- WMoS2Se2 in P-6m2, +3.6% biaxial strain in the (0001) plane: GFN1-xTB (tight binding) (remark: without LO-TO splitting) highest Γ-point phonon frequency 377 1/cm
- rhombohedral Fe2Co2Ni in R3m, no. 160, -1.5% biaxial strain parallel to (0001): MEAM (force field) average volume per atom 11.1 Å³/atom
- cubic LaAlO3 in Pm-3m, -3% uniaxial strain along [110]: PBE+D4 (remark: doubtful) m_h* (harmonic average over directions) 0.913 m0
- rhombohedral AgYF2I2 in R3m, no. 160: r²SCAN+rVV10+SOC (remark: doubtful) effective mass of electrons 0.57 m0
- YTaS4 in C2/c: SevenNet-l3i5 (machine-learned potential) shear modulus (VRH average) 27.81 GPa, Hill-averaged Young's modulus 73.66 GPa, ν_H 0.324, polycrystalline P-wave velocity 4.623 km s⁻¹, transverse sound velocity v_t of the polycrystalline aggregate 2.358 km s⁻¹, θ_D from elastic constants 280.6 K
- monoclinic ordered Hf0.25Ti0.75N in C2/m, no. 12: GFN1-xTB (tight binding) average volume per atom 9.4 Å³/atom
- trigonal In3NPAs in P3m1, no. 156, +1.5% biaxial strain parallel to (0001): DFT (PBE) average volume per atom 24.3 Å³/atom
- tetragonal ordered Cs0.5Rb0.5I in P4/mmm, no. 123: DFT (PBE) (remark: doubtful) m_h* (harmonic average over directions) 1.083 m0